First-principles data

We ran N12 on TaMo3Ru10Co2 (I4/mmm, no. 139) (at 10 GPa) and found that its volume per atom is 13.2 Å³/atom.
We ran r2SCAN meta-GGA on Rh2Mg2Sn (P-3m1, no. 164) and found that its volume per atom is 18.4 Å³/atom.
When CaPdCl4 (I4/mcm, no. 140) is calculated with MACE-MPA-0 (machine-learned potential), the volume per atom is 24.5 Å³/atom.
When Ba4Pd4Li3AgZn4 (R3m, no. 160) is calculated with DFT (PBEsol), the volume per atom is 23.6 Å³/atom.
When ZnBi2Te (R3m, no. 160) is calculated with PBEsol+D3, the volume per atom is 31.9 Å³/atom.
When Ni10SeS7 (P1, no. 1) is calculated with r2SCAN meta-GGA, the volume per atom is 13.7 Å³/atom.
We ran DFT (PBEsol) on CaAg2GeS4 (I-42m, no. 121) (-1.5% uniaxial strain along [001]) and found that its volume per atom is 20.6 Å³/atom.
We ran r2SCAN meta-GGA on Mo2GaC (P-6m2, no. 187) and found that its volume per atom is 13.1 Å³/atom.